Ag4WO4 (space group F-43m); TASK; calculated offset of the lowest direct gap above the band gap from the TASK meta-GGA: 0.14 eV
Cr<sub>2</sub>ClF<sub>5</sub> (space group C2); r2SCAN+U; current spin polarization along the optimal direction: 0.0 %; maximal altermagnetic spin-splitting energy: 0.00 eV; average altermagnetic spin splitting: 0.000 eV; energy by which the lowest altermagnetic ordering is favored over its best non-AM competitor: -1.8 meV per magnetic atom
Hg<sub>2</sub>O (space group P3<sub>1</sub>12); r2SCAN+rVV10; density: 11.99 g/cm3; atomisation energy per atom: 1.72 eV per atom
TiSiAs (space group P4/nmm); r2SCAN+rVV10; E<sub>form</sub>: -0.69 eV per atom